Calculated properties

| Compound | Case | Theory | Remark | Result |
|---|---|---|---|---|
| α-quartz SiO2(0001) with 9.7 geminal silanols per nm² | etch step (*O)2SiF2 + SF4(g) → (*O)SiF3 + *OSF3 (SF4 breaking the Si-O back bond), 1.44 nm² cell | RPBE//r²SCAN+rVV10 | r2SCAN+rVV10 missed its lab check on barriers | activation barrier (from the adsorbed state) 3.19 eV; transition-state energy (relative to the separated reactants) 3.10 eV; reverse barrier 0.30 eV |
| clean (10-10) facet of wurtzite-structure ZnO | ligand transfer O* + NbCl5 → O-NbCl4* + Cl*, which hands Cl to a top Zn atom (originally bonded to 3 O), A = 1.34 nm² per surface cell | RPBE//r²SCAN+rVV10 | not checked against measurements; a higher saddle may lie on the way | activation barrier (from the adsorbed state) 0.08 eV; transition-state energy (relative to the separated reactants) -1.68 eV; reverse barrier 0.58 eV |
| mono-H-terminated Si(100)-(2×1) (one H bonded to each dimer atom) | etch step (*Si)2(*SiH)SiH + H2(g) → (*Si)(*SiH)SiH2 + *SiH (H2 breaking the Si-Si back bond), A = 1.18 nm² per surface cell | ωB97M-V//r²SCAN+rVV10 | r2SCAN+rVV10 missed its lab check on barriers | activation barrier (from the adsorbed state) 2.88 eV; transition-state energy (relative to the separated reactants) 2.80 eV; reverse barrier 2.36 eV; overall barrier (largest rise from any state to a later one) 2.88 eV |
| Si0.5Ge0.5(100), with OH on each dimer's Si and H on its Ge, on alternate sides of the row | reaction O-H* + Hf(NMe2)4 → O-Hf(NMe2)3* + HNMe2 (first ligand exchange), lateral cell area of 1.22 nm² | r²SCAN+rVV10 | this method missed its lab check on barriers; no saddle was found; one random arrangement of the alloy | activation barrier (from the start of the path) 0.00 eV; overall barrier (largest rise from any state to a later one, desorption included) 0.94 eV |
| ZrSiO4 glass | reaction Si-O + H2O → Si-OH + H-O of one molecule with one Si-O bond, at a 1.64 Å scissile bond chosen as representative, where the attacked silicon has 4 O ligands and the leaving oxygen binds 1 Si and 2 Zr at 113° and 132° to the bond | r²SCAN on r²SCAN+rVV10 geometries | barely checked against measurements; a learned potential made the glass; other bonds change too; probably about 0.2 eV too low, to judge by coupled cluster on molecules; the search is unsure in glasses with a metal; the highest of 3 saddles; the H passes by way of another atom; includes the molecule's move from another atom, where it may react more easily; a higher saddle may lie on the way | activation barrier (from the molecule's lowest state beside the bond) 2.09 eV |
| hydrogenated amorphous silicon carbonitride (SiCN:H) with 39% H (modelled as Si36N22C28H54) | reaction Si-N + HCl → Si-Cl + H-N of one molecule with one Si-N bond, at one 1.77 Å bond picked as typical, with the attacked Si bonded to 3 N and 1 C, and the leaving N to 3 Si at angles of 118° and 122° to the bond | r²SCAN+rVV10 | barely checked against measurements; the glass is a bond-switching model; probably about 0.2 eV too low, to judge by coupled cluster on molecules; the highest of 2 saddles; the molecule is no longer intact at the start | activation barrier (from the molecule's lowest state beside the bond) 0.81 eV |
| clean silicon (001) surface with a 2×1 reconstruction | reaction AsH3(g) → AsH2* + H* (dissociative adsorption; AsH2 goes to the Ga atom and H to the Si atom) at the two atoms of one dimer (bare Si and bare Ga), lateral cell area of 2.36 nm² | HSE06-D3(BJ)//r²SCAN+rVV10 | r2SCAN+rVV10 missed its lab check on barriers; a lower path may exist; the adsorbed state is at another site | activation barrier (from the adsorbed state) 1.06 eV |
| clean (100) surface of TiN | reaction C6H6 → C6H5* + H* (by C-H scission, on the surface's metal atoms), slab cell with a surface area of 1.16 nm² | optB88-vdW//r²SCAN+rVV10 | r2SCAN+rVV10 missed its lab check on barriers; its electronic state is in doubt | activation barrier (from the adsorbed state) 1.93 eV; transition-state energy (relative to the separated reactants) 1.15 eV |